Simulation summary

Task: estimate the SevenNet-l3i5 (machine-learned potential) result for Ag3SCl2 (Immm, no. 71) (remark: doubtful: it relaxed to a cell whose proportions differ from the given one's by over 8%).
Answer: VRH shear modulus G 7.49 GPa, polycrystalline Young's modulus (Hill) 21.24 GPa, Poisson's ratio νH in the Hill approximation 0.418, aggregate compressional wave velocity VP 3.068 km s⁻¹, transverse elastic wave velocity in the polycrystal 1.148 km s⁻¹ and Debye temperature from elastic constants 141.1 K

Q: What does MACE-MPA-0 (machine-learned potential) give for IrAgCu2 (P2/m)?
A: The VRH shear modulus G is 51.35 GPa, the polycrystalline Young's modulus (Hill) is 139.3 GPa, the Poisson's ratio νH in the Hill approximation is 0.356, the aggregate compressional wave velocity VP is 4.286 km s⁻¹, the transverse elastic wave velocity in the polycrystal is 2.027 km s⁻¹ and the Debye temperature from elastic constants is 280.5 K.

Q: What does MACE-MPA-0 (machine-learned potential) give for MoAg4 (I4/m, no. 87)?
A: The VRH shear modulus G is 36.15 GPa, the polycrystalline Young's modulus (Hill) is 96.85 GPa, the single-crystal elastic constant C11 is 135.9 GPa, the single-crystal elastic constant C12 is 75.56 GPa, the single-crystal elastic constant C13 is 87.42 GPa and the single-crystal elastic constant C33 is 133.9 GPa.

Q: What does PET-OMAD-S (machine-learned potential) give for MgZnIn (C2/m)?
A: The VRH shear modulus G is 16.50 GPa, the polycrystalline Young's modulus (Hill) is 44.59 GPa, the Poisson's ratio νH in the Hill approximation is 0.351, the aggregate compressional wave velocity VP is 3.601 km s⁻¹, the transverse elastic wave velocity in the polycrystal is 1.724 km s⁻¹ and the Debye temperature from elastic constants is 211.2 K.

Task: estimate the MACE-MPA-0 (machine-learned potential) result for Y3NiAg2 (P4/mmm, no. 123).
Answer: VRH shear modulus G 26.97 GPa, polycrystalline Young's modulus (Hill) 71.31 GPa, single-crystal elastic constant C11 105.7 GPa, single-crystal elastic constant C12 44.38 GPa, single-crystal elastic constant C13 50.56 GPa and single-crystal elastic constant C33 97.90 GPa

Q: What does PET-OMat-S (machine-learned potential) give for TiNiAgAl (F-43m, no. 216)?
A: The VRH shear modulus G is 30.73 GPa, the polycrystalline Young's modulus (Hill) is 85.34 GPa, the single-crystal elastic constant C11 is 198.9 GPa, the single-crystal elastic constant C12 is 62.04 GPa, the single-crystal elastic constant C13 is 122.3 GPa and the single-crystal elastic constant C33 is 139.5 GPa.

Q: What does SG4 give for SrPbTe2 (P4/mmm, no. 123) (lattice parameters set to CaPbTe2 values)?
A: The VRH shear modulus G is 23.62 GPa, the polycrystalline Young's modulus (Hill) is 61.82 GPa, the single-crystal elastic constant C11 is 89.99 GPa, the single-crystal elastic constant C12 is 63.02 GPa and the single-crystal elastic constant C13 is 10.78 GPa.

Q: What does SevenNet-l3i5 (machine-learned potential) give for CuHg2GaS4 (Ama2, no. 40)?
A: The VRH shear modulus G is 19.78 GPa, the polycrystalline Young's modulus (Hill) is 53.48 GPa, the maximum zone-centre vibrational frequency of the computational cell is 321.7 cm^-1, the energy relative to the ordered I-4 structure is 18.43 meV per atom, the Poisson's ratio νH in the Hill approximation is 0.352 and the aggregate compressional wave velocity VP is 3.787 km s⁻¹.